an O vacancy near the interface of orthorhombic HfO2(100) on amorphous SiO2, 1.9 Å into the amorphous SiO2 from interface 1, at a site bonded to 2 Si; TASK (remark: one site in one model; shallow levels aren't counted; the defect moves or rebonds away from this site); lowest-formation-energy charge state at the VBM of orthorhombic HfO<sub>2</sub> 2 e; stable charge state with the Fermi level at the CBM of orthorhombic HfO<sub>2</sub> 0.00 e